compound, system, theory, remark, "change in formation energy at a hydrostatic volume change of -1.5% (charge -1, Fermi level at the valence band top) [meV]", "change in formation energy at a hydrostatic volume change of +1.5% (charge -1, Fermi level at the valence band top) [meV]", "change in formation energy at -2% biaxial strain in the (001) plane (charge -1, Fermi level at the valence band top) [meV]", "change in formation energy at +2% biaxial strain in the (001) plane (charge -1, Fermi level at the valence band top) [meV]", "change in formation energy at -1% strain under uniaxial stress along [100] in the most favourable orientation (charge -1, Fermi level at the valence band top) [meV]", "change in formation energy at +1% strain under uniaxial stress along [100] in the most favourable orientation (charge -1, Fermi level at the valence band top) [meV]"
wurtzite AlN, "B-on-Al substitution complexed with a Li-on-Al substitution, lowest-energy configuration for each charge state", HSE06, not checked against measurements, -127, 113, -78, -48, -20, -28